RPBE on r2SCAN geometries predicts that Sn migration by the interstitial mechanism in MoP (space group P-6m2) (remark: not checked against measurements) has a migration barrier within the (001) plane of 3.18 eV, a migration energy for three-dimensional diffusion of 3.25 eV, a formation energy of the highest transition state for Sn migration, referenced to bulk Sn of 10.47 eV, a relative energy of the true interstitial configuration, referenced to the most stable configuration with the atom on a host site of 2.79 eV and a direct interstitial hopping barrier (no intermediate substitutional configuration) of 0.46 eV. r2SCAN meta-GGA predicts that Ta migration by the interstitial mechanism in zinc-blende InP (space group F-43m) (path: the lowest for long-range travel, charge +4) has a barrier height for migration of 1.88 eV. r2SCAN meta-GGA predicts that Hf migration by the interstitial mechanism in CaF2 (space group Fm-3m) (path: the lowest for long-range travel, charge +2) (remark: not checked against measurements) has a barrier height for migration of 2.82 eV. RPBE on r2SCAN geometries gives Sb diffusion via vacancies in iridium monosilicide (space group Pnma) (replacing silicon, paired with a silicon vacancy, b the shortest and c the longest axis) (remark: not checked against measurements; an upper bound; activation energies built on it missed their lab check) an E_m along [010] of 1.41 eV, an upper bound on the 3D migration barrier of 2.92 eV and a highest saddle-point energy for solute jumps, relative to the most stable solute–vacancy pair of 1.24 eV. optB86b-vdW on r2SCAN geometries predicts that interstitial Li diffusion in divanadium nitride (space group P-31m) (remark: not checked against measurements) has a migration energy for three-dimensional diffusion of 1.09 eV and a formation energy of the highest transition state for Li migration, referenced to bulk Li of 4.72 eV. RPBE on r2SCAN geometries gives Ru migration by the interstitial mechanism in Ta4N5 (space group I4/m) (remark: not checked against measurements; a lower path may be missing) a migration energy for three-dimensional diffusion of 3.57 eV and a formation energy of the highest transition state for Ru migration, referenced to bulk Ru of 7.39 eV. optB86b-vdW on r2SCAN geometries predicts that interstitial In diffusion in niobium subnitride (space group P-31m) (remark: not checked against measurements; a lower, disordered structure isn't counted) has a migration barrier within the (001) plane of 0.50 eV, a migration energy for three-dimensional diffusion of 1.96 eV, a formation energy of the highest transition state for In migration, referenced to bulk In of 8.99 eV, a relative energy of the true interstitial configuration, referenced to the most stable configuration with the atom on a host site of 0.00 eV and a direct interstitial hopping barrier (no intermediate substitutional configuration) of 0.50 eV. PBEsol on r2SCAN geometries predicts that Sb diffusion via vacancies in zirconium(IV) carbide (space group Fm-3m) (on the C sublattice, in a pair with one C vacancy) (remark: not checked against measurements; activation energies built on it missed their lab check) has a migration energy for three-dimensional diffusion of 3.38 eV and a highest saddle-point energy for solute jumps, relative to the most stable solute–vacancy pair of 2.94 eV.